{"formula": "Au3Ag", "sg": "Pm-3m", "case": "on the lattice of Au3Zn", "xc": "DFT-PBEsol", "shear modulus (Hill average) [GPa]": 37.66, "Young's modulus (Hill average) [GPa]": 106.2, "elastic constant C11 [GPa]": 225.1, "elastic constant C12 [GPa]": 183.2, "elastic constant C44 [GPa]": 55.78, "Poisson's ratio (Hill average)": 0.410}
{"formula": "Ga4PN3", "sg": "P-43m", "xc": "PET-OMAD-S (machine-learned potential)", "shear modulus (Hill average) [GPa]": 78.31, "Young's modulus (Hill average) [GPa]": 198.3, "elastic constant C11 [GPa]": 211.9, "elastic constant C12 [GPa]": 105.9, "elastic constant C44 [GPa]": 101.7, "Poisson's ratio (Hill average)": 0.266}
{"formula": "Zn2SnGeO6", "sg": "R3", "xc": "SevenNet-l3i5 (machine-learned potential)", "shear modulus (Hill average) [GPa]": 79.14, "Young's modulus (Hill average) [GPa]": 206.9, "elastic constant C11 [GPa]": 316.0, "elastic constant C12 [GPa]": 146.1, "elastic constant C13 [GPa]": 110.7, "elastic constant C33 [GPa]": 258.3}
{"formula": "Mn2CoO3", "sg": "P-3m1", "xc": "SevenNet-l3i5 (machine-learned potential)", "shear modulus (Hill average) [GPa]": 55.23, "Young's modulus (Hill average) [GPa]": 146.4, "elastic constant C11 [GPa]": 208.6, "elastic constant C12 [GPa]": 100.8, "elastic constant C13 [GPa]": 101.6, "elastic constant C33 [GPa]": 236.7}
{"formula": "YLuTa2O8", "sg": "C2", "xc": "MACE-MPA-0 (machine-learned potential)", "shear modulus (Hill average) [GPa]": 71.07, "Young's modulus (Hill average) [GPa]": 185.3, "Poisson's ratio (Hill average)": 0.304, "longitudinal speed of sound in a polycrystal [km/s]": 5.460, "transverse speed of sound in a polycrystal [km/s]": 2.898, "elastic Debye temperature [K]": 417.4}
{"formula": "Al2NP", "sg": "P3m1", "xc": "PET-OMat-S (machine-learned potential)", "shear modulus (Hill average) [GPa]": 60.00, "Young's modulus (Hill average) [GPa]": 152.8, "elastic constant C11 [GPa]": 184.1, "elastic constant C12 [GPa]": 59.88, "elastic constant C13 [GPa]": 73.15, "elastic constant C33 [GPa]": 244.3}
{"formula": "TiTa2C2Si", "sg": "P-3m1", "xc": "MACE-MPA-0 (machine-learned potential)", "shear modulus (Hill average) [GPa]": 61.78, "Young's modulus (Hill average) [GPa]": 166.8, "elastic constant C11 [GPa]": 318.9, "elastic constant C12 [GPa]": 124.8, "elastic constant C13 [GPa]": 131.9, "elastic constant C33 [GPa]": 257.7}
{"formula": "Y2InN3", "sg": "I4/mmm", "xc": "PET-OMat-S (machine-learned potential)", "shear modulus (Hill average) [GPa]": 98.13, "Young's modulus (Hill average) [GPa]": 240.8, "elastic constant C11 [GPa]": 282.8, "elastic constant C12 [GPa]": 53.08, "elastic constant C13 [GPa]": 96.23, "elastic constant C33 [GPa]": 268.5}
{"formula": "Hg4SSe3", "sg": "Pm", "xc": "Stillinger-Weber (force field)", "shear modulus (Hill average) [GPa]": 20.02, "Young's modulus (Hill average) [GPa]": 53.59}
{"formula": "MgCdZn2O4", "sg": "C2", "case": "C2 order", "xc": "MACE-MPA-0 (machine-learned potential)", "shear modulus (Hill average) [GPa]": 26.91, "Young's modulus (Hill average) [GPa]": 73.92, "highest zone-centre vibration of the computed cell [cm⁻¹]": 556.5, "energy relative to the Amm2 order [meV/atom]": -11.35, "Poisson's ratio (Hill average)": 0.373, "longitudinal speed of sound in a polycrystal [km/s]": 5.211}
{"formula": "CuAu-ordered InGaP2", "xc": "DFT-PBE", "shear modulus (Hill average) [GPa]": 39.15, "Young's modulus (Hill average) [GPa]": 98.27, "elastic constant C11 [GPa]": 125.7, "elastic constant C12 [GPa]": 24.57, "elastic constant C13 [GPa]": 49.10}
{"formula": "Co2As", "sg": "P4/nmm", "xc": "PET-OMat-S (machine-learned potential)", "shear modulus (Hill average) [GPa]": 45.07, "Young's modulus (Hill average) [GPa]": 123.6, "elastic constant C11 [GPa]": 234.6, "elastic constant C12 [GPa]": 96.18, "elastic constant C13 [GPa]": 112.1, "elastic constant C33 [GPa]": 357.0}